{"formula": "Ag2CuF8", "sg": "P21/c", "xc": "DFT (r2SCAN)", "ρ_calc [g cm⁻³]": 4.88, "energy above the lowest-energy combination of other phases [meV per atom]": 44, "cohesive energy per atom [eV atom⁻¹]": 2.87}
{"formula": "CoZn₃", "sg": "R3", "xc": "DFT (r2SCAN)", "formation enthalpy [eV atom⁻¹]": -0.02}
{"formula": "zincblende SnSi", "case": "carriers: holes", "xc": "full matrix elements in PBEsol, on HSE06's bands", "hole mobility μh (full matrix elements) [cm² V⁻¹ s⁻¹]": 1700}
{"formula": "LiGe", "sg": "Cmcm", "xc": "DFT (r2SCAN)", "ρ_calc [g cm⁻³]": 3.62, "cohesive energy per atom [eV atom⁻¹]": 2.99, "DOS(EF) [per eV per atom]": 0.217, "measured": "LiGe (I41/a): density = 3.75 g/cm³"}
{"formula": "CuPd3O4", "sg": "Pnnm", "case": "temperature: 300", "xc": "Boltzmann equation in PET-OMat, on a structure that the potential relaxed and DFT didn't", "relative coherence contribution to the lattice thermal conductivity at room temperature (BTE, machine-learned potential) [%]": 0.92, "4ph share of the total scattering rate of heat-carrying phonons at room temperature (phonon BTE with an ML potential) [%]": 8.5, "phonon mean free path at which the normalized cumulative κL reaches 0.5 (BTE with an MLFF, T = 300 K) [nm]": 124.1, "BTE-calculated a-axis lattice thermal conductivity κL at room temperature using a machine learning potential (MLP) [W/(m K)]": 31.88, "BTE-calculated LTC along the b axis at room temperature using a machine-learning force field (MLFF) [W/(m K)]": 34.15, "c-axis lattice thermal conductivity at room temperature from the Boltzmann transport equation with a machine-learned potential [W/(m K)]": 39.13}
{"formula": "TiGa₃", "sg": "I4/mmm", "xc": "r2SCAN, from the Fermi surface", "direction-averaged plasma frequency [eV]": 4.24}
{"formula": "Na₁₆PtSn₄Te₁₂", "sg": "I23", "xc": "hybrid DFT (HSE06)", "computed electronic band gap [eV]": 1.03}
{"formula": "RbTlCu₂Ge₂S₆", "sg": "P4cc", "case": "temperature: 300", "xc": "Boltzmann equation in PET-MAD, on a structure that the potential relaxed and DFT didn't", "relative coherence contribution to the lattice thermal conductivity at room temperature (BTE, machine-learned potential) [%]": 51.53, "4ph share of the total scattering rate of heat-carrying phonons at room temperature (phonon BTE with an ML potential) [%]": 17.8, "phonon mean free path at which the normalized cumulative κL reaches 0.5 (BTE with an MLFF, T = 300 K) [nm]": 2.7, "BTE-calculated a-axis lattice thermal conductivity κL at room temperature using a machine learning potential (MLP) [W/(m K)]": 0.24, "BTE-calculated LTC along the b axis at room temperature using a machine-learning force field (MLFF) [W/(m K)]": 0.24, "c-axis lattice thermal conductivity at room temperature from the Boltzmann transport equation with a machine-learned potential [W/(m K)]": 1.09}
{"formula": "Ca3Sc2S5", "sg": "R-3m", "xc": "r2SCAN+rVV10", "ρ_calc [g cm⁻³]": 3.03, "energy above the lowest-energy combination of other phases [meV per atom]": 43, "cohesive energy per atom [eV atom⁻¹]": 5.35, "DOS(EF) [per eV per atom]": 0.33}
{"formula": "zinc selenite", "sg": "Pnma", "xc": "hybrid DFT (HSE06)", "computed direct band gap [eV]": 5.40, "computed electronic band gap Eg with SOC included [eV]": 5.19}
{"formula": "WMoI4", "sg": "Cmc21", "xc": "DFT (r2SCAN)", "magnetic moment per atom [μB per atom]": 0.00}
{"formula": "TiTaRe2", "sg": "P4/mmm", "case": "(311) surface", "xc": "DFT (r2SCAN)", "work function φ [eV]": 4.10}